SiICH2CHCH2* → CH2CHCH2* + SiI* on Co/Si-terminated CoSi2(110) by harmonic transition-state theory on rev-vdW-DF2 (remark: this method missed its lab check on barriers) -> log10 kb (s⁻¹ per site, unit coverages) at 300 °C 4.2
planar-constrained hexagonal h-AlN with 8.33% of the cations replaced by Ca and 8.33% by Hf, epitaxial constraint: wurtzite-phase (0001), biaxial strain +3%, single quasirandom configuration, Al40Ca4Hf4N48 by DFT (PBEsol) (remark: the same calculation in HSE06 missed its lab check) -> calculated E_gap (counting any defect levels) 1.83 eV
EtSH adsorbed on fluorinated hexagonal La2O3(0001), with 15.0 F per nm², molecularly adsorbed at 0.83 per nm² by r2SCAN+rVV10 (remark: one of several forms of this termination; the surface is metastable, as it has a lower form) -> Bader charge on the adsorbate (net, positive for electron loss) 0.08 e, vacuum level shift upon adsorption -0.53 eV
ZB AsGa, As-site vacancy complexed with Si at the As position, charge +1, spin 1/2, about Cs symmetry, nucleus: Ga with 4 As at 2.45 to 2.47 Å, 4.02 Å from the atom with the most spin, mean of 2 alike by DD-PBE0 on HSE06 geometries (remark: this charge is never the stable one) -> spin density integrated over the atom's Voronoi cell 0.015 electrons
SiO2/Ge(001) stack, O atom (bonded to 1 P at 1.61 Å and 1 Si at 1.64 Å with an angle of 140°; bonded to the added P; 0.8 Å into the amorphous SiO2 from the interface) at a Ge dangling bond (backed by two Ge and one O) with P in place of the Ge (charge 0; 0.6 Å into the Ge from the interface) in a stack by r2SCAN ΔSCF on HSE06 geometries (remark: atoms' shifts narrowly missed their lab check; one small model of the interface) -> core-level shift (CLS) of O 1s from its mean binding energy inside the pristine (defect-free) amorphous SiO2 -0.40 eV
reaction Ni(tmeda)(C2H4)Cl* → Ni(tmeda)Cl* + C2H4* on Al-terminated NiAl(100), tmeda: tetramethylethylenediamine by harmonic transition-state theory on rev-vdW-DF2 (remark: this method missed its lab check on barriers; an earlier saddle may be higher; further bonds break past the saddle) -> log10 kb (s⁻¹ per site, unit coverages) at 300 °C -3.8
amorphous Ga2O3, Ga atom (with a share of the trapped electrons; neighbours O at 1.89, 1.91 and 2.00 Å; nearest metal Ga at 2.46 Å; 2.48 Å from the defect) at interstitial H (charge -1; as a hydroxyl; nearest metals Ga at 2.5 Å, Ga at 2.6 Å, Ga at 3.1 Å, Ga at 3.1 Å and Ga at 3.2 Å) by LAK ΔSCF on r2SCAN geometries (remark: not checked against measurements; a learned potential made the glass; metals trap two of the electrons; includes a lasting rearrangement of the glass; without the cell's charged background, about 0.2 eV higher per unit of positive charge) -> Ga 2p chemical shift in binding energy, referenced to the average of all Ga sites in the defect-free film -0.82 eV
isolated Ni adatom on Cu(100) under 1.5% biaxial compressive strain by DFT (PBEsol) (remark: the same calculation in r2SCAN+rVV10 missed its lab check on metal adatoms) -> energy change on adsorbing an isolated atom on the surface (negative if bound) -4.077 eV
amorphous oxide with a metal composition of In:Ga:Zn = 3:1:1, Ga atom (bonded to 5 O; to 4 O without the defect; 3.76 Å from the defect) at interstitial H (charge -1; as a hydroxyl; nearest metals In at 2.3 Å, Zn at 2.3 Å, Zn at 2.6 Å, In at 2.7 Å and In at 2.8 Å) by DFT (r2SCAN) (remark: such values missed their lab check; a learned potential made the glass; it may ionize in a larger cell; metals trap two of the electrons, and in HSE06 such forms are almost never as stable as charge +1) -> ⁷¹Ga quadrupole coupling C_Q (eQV_zz/h) -22.9 MHz, asymmetry ηQ of the quadrupole coupling tensor 0.13
Ni(tmeda) adsorbed on Si-terminated NiSi2(111) precovered with 15.6 Ni per nm², 1.15 nm² cell, tmeda: tetramethylethylenediamine by r2SCAN+rVV10//rev-vdW-DF2 (remark: the same calculation in rev-vdW-DF2 missed its lab check on clean surfaces) -> formation energy referenced to solid Ni and gas-phase CH4, NH3 and H2 4.68 eV, change in adsorption energy relative to the clean surface (positive = weaker binding) 0.30 eV
cubic CaF2, native F interstitial complexed with Na at the Ca position, charge state 0 by DFT (r2SCAN) (remark: such values missed their lab check, which had only other elements) -> initial-state F 1s core-level binding energy shift relative to the pristine crystal for an atom 3.2 Å from the defect center -0.37 eV, initial-state Ca 2p core-level binding energy shift relative to the pristine crystal for an atom 3.4 Å from the defect center 0.19 eV, ΔEB(Ca 2p) relative to the perfect crystal (initial state, mean of 2 atoms 3.6 Å from the defect centre) 0.00 eV, ΔEB(F 1s) relative to the perfect crystal (initial state, mean of 2 atoms 3.8 Å from the defect centre) 0.12 eV, initial-state F 1s core-level binding energy shift relative to the pristine crystal for an atom 4.0 Å from the defect center 0.08 eV, initial-state F 1s core-level binding energy shift relative to the pristine crystal for an atom 4.1 Å from the defect center 0.57 eV
amorphous In-Zn oxide (In:Zn = 5:1), In atom (bonded to 5 O; to 6 O without the defect; 2.55 Å from the defect) at an O vacancy holding one H (charge +1; as H on metal; the missing O was bonded to 2 In and 1 Zn; nearest metals Zn at 1.9 Å, In at 2.2 Å, In at 2.6 Å, Zn at 2.7 Å and In at 3.3 Å) by LAK on r2SCAN geometries (remark: such values missed their lab check, which had only other elements; a learned potential made the glass; includes a lasting rearrangement of the glass) -> ¹¹⁵In NQCC (C_Q) -234 MHz
C (Fd-3m), Al on C's site next to Be on C's site, charge 0, spin 1/2, about Cs symmetry, nucleus: Al with 6 C at 1.87 to 2.22 Å and 1 Be at 1.94 Å, part of the defect, 1.97 Å from the atom with the most spin by hybrid DFT (HSE06) -> spin density integrated over the atom's Voronoi cell 0.050 electrons, s-projected spin magnetization within the atom's PAW sphere -0.007 electrons, p-orbital spin population in the atom's PAW sphere 0.027 electrons, integrated d spin density inside the atomic PAW sphere 0.032 electrons
AlRu (Pm-3m, #221), Cd diffusion by exchange with a vacancy, Ru-site species + V_Ru pair, chemical-potential range cut off by elemental precipitation or spontaneous vacancies, stability against other compounds not imposed by PBEsol on r2SCAN geometries (remark: the same calculation in r2SCAN missed its lab check; an upper bound; diffusion in real samples may be far faster) -> activation energy for diffusion including vacancy formation in the ruthenium-rich limit 4.05 eV, activation energy for diffusion including vacancy formation in the aluminum-rich limit 2.80 eV
the gas-phase oxidative addition Ni(CO)3 + SiHCl3 → NiH(SiCl3)(CO)3 by PW6B95-D3(BJ)//ωB97X-D3(BJ) (remark: the same calculation in ωB97M-V missed its lab check on transition metals' reaction enthalpies; the bond is only partly broken in the product) -> heat of reaction ΔH at 298 K -18.5 kJ/mol
Y_W in a-W50Si20N30, sample mean, one value per site by RPBE on r2SCAN geometries (remark: not checked against measurements; a learned potential made the glass; the glass settled further at some sites) -> substitutional energy with respect to bulk yttrium and bulk tungsten -0.46 eV
N2OSi2 (Cmc21, #36), N on the O site complexed with F at the O position, charge +1, spin 1/2, about Cs symmetry, nucleus: F with 2 Si at 1.78 to 1.79 Å, part of the defect, 3.04 Å from the atom with the most spin by PBEsol on HSE06 geometries (remark: in a test radical the isotropic part was over 25% off the all-electron value) -> ¹⁹F isotropic hyperfine interaction A_iso -3.52 MHz, anisotropic hf coupling A_aniso of ¹⁹F (A∥ = A_iso + 2A_aniso) 1.00 MHz
otherwise H-saturated Ge(001)(2×1), reaction Sb(CH3)3(g) → Sb(CH3)2* + CH3* (dissociative adsorption) at the two atoms of one dimer (bare Ge and bare Ge), cell cross-section 2.56 nm² parallel to the surface by r2SCAN+rVV10 (remark: not checked against measurements; one fragment hasn't reached its own site; other bonds change too) -> energy change on going from the separated reactants to the product -1.96 eV
clean β-Si3N4(0001) surface, band of the antisymmetric C-H stretch of CH3 bonded to N (the highest in wavenumber of 3 such; one mode per cell) at the reacting site after the step SiMe3(NMe2) → SiMe3* + NMe2*, cell covering 1.5 square nanometres by DFT (PBEsol) (remark: the product may have lower forms) -> average bond length for the stretching mode 1.098 Å
iPrOH adsorbed on fluorinated bixbyite In2O3(111), with 3.4 bridging F per nm², molecularly adsorbed at 0.56 per nm² by r2SCAN+rVV10 -> Bader charge on the adsorbate (net, positive for electron loss) 0.06 e, vacuum level shift upon adsorption -0.44 eV
NTa (P-62m, #189), P bound to the N vacancy, phosphorus with 5 Ta and 2 N in its coordination shell by r2SCAN+rVV10 on rescaled r2SCAN geometries (remark: not checked against measurements; the small cell strains the interstitial, raising its energy) -> interstitial P–vacancy binding energy without zero-point correction (positive = attractive) 4.19 eV, Eb(P–vacancy) for interstitial P (positive = bound, incl. r²SCAN ZPE) 4.19 eV
bixbyite O3Sc2, N at the O position complexed with F at the O position, most favourable atomic arrangement for each defect charge by DD-r2SCAN (remark: the supercell may bias an open shell's anisotropy; not checked against measurements) -> minimum dE_f/dε over defect orientations for biaxial tensile strain in the (001) plane, q = -1, EF at the VBM -99 meV/%, max. slope of formation energy vs. (001) biaxial tensile strain across orientational variants of the defect, q = -1, EF = VBM -75 meV/%, lowest slope of formation energy vs. tensile strain among defect orientations, uniaxial stress along [110], charge -1, Fermi level at the valence band maximum -49 meV/%, max. dE_f/dε over orientations (uniaxial stress ∥ [110], tensile ε > 0, q = -1, EF = E_VBM) -9 meV/%
3/4-ML F-covered GaN(0001) (ML = one F per top Ga) after uptake of 3.8 HF per nm², simulation cell with a 1.05 nm² cross-section parallel to the surface by r2SCAN+rVV10 (remark: a rebuilt layer, which a real surface needn't reach; the polar slab has an unscreened field) -> number of back bonds broken in the simulation cell 6
the reaction NiCl2* + H* → NiCl* + HCl* on Ni/Si-terminated NiSi(111) precovered with 2.6 H per nm², 1.16 nm² cell by optB88-vdW//rev-vdW-DF2 (remark: the same calculation in rev-vdW-DF2 missed its lab check on clean surfaces' barriers; the layer rearranges into a higher form than its reference, and a lower one may exist; the clean surface's value is doubtful; the barrier may be too low, as DFT didn't follow the whole path) -> TS energy shift, covered minus clean surface, gas-referenced 0.55 eV